Q: What does DFT-LDA give for a nanosheet of BrC2IY2 (Cm, no. 8) (1 layer) (remark: doubtful)?
A: The work function is 4.8 eV.

Task: estimate the PBE0@PBE result for a sheet of MgZnCl4 (C2/m) (2 layers).
Answer: calculated lowest direct bandgap 6.879 eV